{"compound": "Te-I", "system": "P at a substitutional site, with the pure elements as reservoirs", "method": "rev-vdW-DF2 with HSE06 band edges", "remark": "an unsure finite-size correction; not checked against measurements", "midgap formation energy [eV]": 0.77, "ground-state defect charge for EF − EV = Eg/2 [e]": -1}
{"compound": "gaseous tris(acetylacetonato)cobalt (Co(acac)3)", "system": "O atom (bonded to C and Co; one of 6 alike), isolated molecule", "method": "r²SCAN on r²SCAN+rVV10 geometries", "O Bader charge (ground state) [e]": -1.11, "q_Bader(O) with the core hole (hole charge included) [e]": -0.69}
{"compound": "bare copper(111)", "system": "reaction Ru(EtCp)2 → C14H17Ru* + H* (by C-H scission; Ru(EtCp)2 = bis(ethylcyclopentadienyl)ruthenium) at a full inhibitor layer of ethanol (bound by EtOH → C2H5O* + ½ H2; 4.7 per nm²), 1.48 nm² cell", "method": "r²SCAN+rVV10", "remark": "an unconfirmed saddle; the inhibitors move aside, over an unknown barrier", "C–H distance of the forming or breaking bond in the activated complex [Å]": 1.77, "H–Cu distance of the forming or breaking bond in the activated complex [Å]": 1.76, "C–Cu distance of the forming or breaking bond in the activated complex [Å]": 2.17}
{"compound": "β-Si₃N₄", "system": "Hf replacing Si, neutral, 1e20 defects/cm³, averaged over directions", "method": "HSE06 (partly with r²SCAN force constants) + T-matrix and Boltzmann transport", "remark": "the same calculation in r2SCAN missed its lab check; this method makes the pure crystal's conductivity far too high", "lattice thermal conductivity (T = 300 K, boundary mean free path Λb = 20 nm) [W/m·K]": 16.9, "lattice thermal conductivity (T = 300 K, boundary mean free path Λb = 100 nm) [W/m·K]": 28.8, "lattice thermal conductivity (T = 300 K, boundary mean free path Λb = 1000 nm) [W/m·K]": 39.2}
{"compound": "clean NiAl(110) surface", "system": "surface Ni atom (bonded to 6 Al and 4 Ni, and to Cl of the adsorbate; 0.2 Å below the adsorbate-free surface's top heavy atom; one of 2 alike) beside reacted Si2Cl6 (split into Cl5Si2 (on Ni) and Cl (on Al and Ni)), coverage 1.08 per nm²", "method": "r²SCAN+rVV10", "remark": "other products may be lower", "length of the shortest nickel–aluminum bond [Å]": 2.38, "largest bond length d(Ni–Al) [Å]": 2.60, "shortest Ni-Ni bond distance [Å]": 2.78, "longest Ni–Ni bond [Å]": 2.87, "Ni–Cl bond length to the adsorbate [Å]": 2.46}
{"compound": "isolated system of one neutral neon atom and one neutral tantalum atom", "system": "lowest electronic state found, head-on collision, by centre-of-mass energy", "method": "scalar-relativistic r²SCAN", "remark": "not checked against measurements; lacks spin-orbit coupling, which matters here", "closest-approach distance at 1 eV [Å]": 1.999, "closest-approach distance at 3 eV [Å]": 1.737, "closest-approach distance at 10 eV [Å]": 1.464, "closest-approach distance at 30 eV [Å]": 1.215, "closest-approach distance at 100 eV [Å]": 0.939, "closest-approach distance at 300 eV [Å]": 0.715}
{"compound": "gas-phase reaction CH2C(NH2)NH2 → CH2C(NH)NH2 + H", "method": "rev-vdW-DF2//PBE0-D3(BJ)", "enthalpy of reaction at 298 K [kJ/mol]": 354.6}
{"compound": "cubic Rh", "space_group": "Fm3̄m", "system": "freestanding 1.76-nm-thick (111)-oriented thin film, 8 atomic layers, with 8 N atoms/nm² adsorbed in an ordered layer on the top face", "method": "r2SCAN", "remark": "magnetic here, unlike the bulk, perhaps spuriously; the adsorbed layer is unstable against desorbing as molecules", "separation of atomic planes 1 and 2 from the top after relaxation [Å]": 2.279, "separation of atomic planes 2 and 3 from the top after relaxation [Å]": 2.180, "separation of atomic planes 3 and 4 from the top after relaxation [Å]": 2.198}
{"compound": "low-density amorphous InGaZnO₄ (5.24 g/cm³)", "system": "Zn atom (bonded to 4 O; 2.67 Å from the defect) at an O vacancy (charge +2; the missing O was bonded to 1 In, 1 Ga and 1 Zn; nearest metals In at 2.5 Å, Zn at 2.7 Å, Ga at 2.8 Å, Zn at 3.0 Å and In at 3.1 Å)", "method": "HSE06 on r²SCAN geometries", "remark": "such values missed their lab check; a learned potential made the glass", "⁶⁷Zn quadrupole coupling C_Q (eQV_zz/h) [MHz]": 21.1}
{"compound": "amorphous Al₂O₃ with 7.2 OH per 100 Å² of surface", "system": "reaction C6H13S* + H2 → HexSH + H* at a full inhibitor layer of hexanethiol (bound by HexSH + OH* → C6H13S* + H2O; 4.5 per nm²), 1.11 nm² cell, gas at 10 Pa", "method": "transition-state theory on optB88-vdW//r²SCAN+rVV10", "remark": "r2SCAN+rVV10 missed its lab check on layers' densities and losses; an upper limit; one patch of a glass that a learned potential made; the slab has a lower form", "log10(net TOF / s⁻¹) at 150 °C, without competing reactions": -18.4, "log10(net TOF / s⁻¹) at 250 °C, without competing reactions": -14.3, "log10(net TOF / s⁻¹) at 350 °C, without competing reactions": -11.6, "log10(net TOF / s⁻¹) at 450 °C, without competing reactions": -9.6}
{"compound": "HCHO adsorbed on hydroxylated anatase TiO2(001), with 4.7 terminal OH per nm²", "system": "coverage 0.78 per nm², intact", "method": "HSE06-D3//r²SCAN+rVV10", "remark": "not checked against measurements; the real surface's reconstruction is left out; at best metastable, as a reacted form is lower in r2SCAN+rVV10", "energy of adsorption, negative when adsorption is favorable [eV]": -0.55}
{"compound": "amorphous SiO₂ with 4.1 OH per 100 Å² of surface", "system": "reaction [C2F3O2]* + Mo(CO)6 → [C2F3O2]Mo(CO)5* + CO at a full inhibitor layer of CF3COOH (bound by CF3COOH + OH* → C2O2F3* + H2O; 3.4 per nm²), less one molecule per cell,, 1.45 nm² cell, gas at 10 Pa", "method": "transition-state theory on ωB97M-V//r²SCAN+rVV10", "remark": "not checked against measurements; an unconfirmed saddle; one patch of a glass that a learned potential made; the separated products may be too high; the slab has a lower form; with estimated vibrations", "log10(net TOF / s⁻¹) at 150 °C, without competing reactions": -9.7, "log10(net TOF / s⁻¹) at 250 °C, without competing reactions": -7.8, "log10(net TOF / s⁻¹) at 350 °C, without competing reactions": -6.5}